At the r2SCAN-L level, YPt3Ga4 intermetallic (#123) shows an electronic DOS in a window of about ±0.2 eV centered on the Fermi energy of 0.465 states/eV per atom. According to r²SCAN, the niobium silicide Nb2Si (#189) has an electronic DOS in a window of about ±0.2 eV centered on the Fermi energy of 0.900 states/eV per atom. At the HSE06 level, rutile-type IrO2 (under biaxial strain of -3.6% in the (110) plane, other dimensions fixed) shows an electronic DOS in a window of about ±0.2 eV centered on the Fermi energy of 0.338 states/eV per atom. According to r²SCAN, NiAu2CuSn2 intermetallic (#71) (uniaxial [001] strain of +2.25%) has a lowest zone-center optical phonon frequency (negative if imaginary) of 49.87 1/cm. According to HSE06, the lithium hafnium iridium germanide LiHfIrGe (#216) (shear strain of +1.5% between the [001] and [110] directions) has a computed minimum direct band gap of 2.192 eV. At the PBEsol level, NaBC (#187) shows a formation enthalpy of 0.0 eV/atom. At the r²SCAN level, Zr4RuPd (P4/mmm) shows a lowest zone-center optical phonon frequency (negative if imaginary) of 72.30 1/cm. According to PBEsol, AgPN2 (#122) has a bulk modulus B_0 of 200 GPa. At the MACE-MPA-0 (machine-learned potential) level, YAuZnAl2 intermetallic (#107) shows a formation enthalpy of -0.6 eV/atom. According to DD-r2SCANH+SOC, GaCl3 (P-1) has a computed VBM–CBM gap of 7.8 eV. According to AM05, PtGaGe (F-43m) (remark: doubtful) has an electronic DOS in a window of about ±0.4 eV centered on the Fermi energy of 0.349 states/eV per atom. At the mBEEF level, CaLaRu2Sn2 intermetallic (#99) shows a computed VBM–CBM gap of 0.0 eV. According to PBEsol, the scandium aluminum fluoride ScAlF6 (#225) (lattice parameters set to YAlF6 values) has a static relative permittivity of 9. At the SCAN+rVV10 level, LaHgSbO (#129) shows an electronic DOS in a window of about ±0.2 eV centered on the Fermi energy of 0.092 states/eV per atom. At the HISS level, V2CrFe intermetallic (#225) shows an electronic DOS in a window of about ±0.2 eV centered on the Fermi energy of 0.185 states/eV per atom and an average electron speed at the Fermi level of 4.403 10⁵ m/s. At the PBEsol level, the cadmium lutetium nitride CdLu3N (#221) shows an electronic DOS in a window of about ±0.2 eV centered on the Fermi energy of 0.843 states/eV per atom, a G_H of 72.04 GPa, a modulus of elasticity (Hill average) of 173.8 GPa, an elastic modulus C11 of 195.7 GPa, an elastic modulus C12 of 50.23 GPa and an elastic modulus C44 of 71.58 GPa. According to PBEsol, the tantalum ruthenium germanide TaRuGe (#187) has a Debye temperature Θ_D from the average sound velocity of 363.8 K. According to PBEsol, the scandium indium aluminum nitride Sc3InAl2N6 (#47) has a lowest zone-center optical phonon frequency (negative if imaginary) of 69.15 1/cm. At the PBEsol level, L12 Pt3Ag (#221) (uniaxial [110] strain of +1%) shows an average electron speed at the Fermi level of 4.292 10⁵ m/s, an elastic strain energy of 0.850 meV per atom and an applied uniaxial stress (σ > 0 for tension) of 1.756 GPa. At the PBEsol level, the silver strontium lead oxide Ag4SrPbO4 (#5) (remark: doubtful: the cell and its end members may not have kept one structure) shows a formation energy referenced to the C2/c phases of Ag2PbO2 and Ag2SrO2 of 0.349 meV per atom. According to r²SCAN, the bismuth sulfide Bi2S3 (#167) (uniaxial [0001] strain of +0.8%) has a lowest zone-center optical phonon frequency (negative if imaginary) of 38.23 1/cm. According to rVV10, Ge3S4Te2 (#156) (remark: without LO-TO splitting) has a highest Γ-point phonon frequency of 353 1/cm. According to RS-DDH, ordered Mg0.25Cd0.75Se0.5Te0.5 (#38) has a computed VBM–CBM gap of 1.8 eV. At the TM level, Ru3GeSi2 (#123) (remark: doubtful: it includes the strain energy of another functional's geometry) shows a formation enthalpy of -0.7 eV/atom.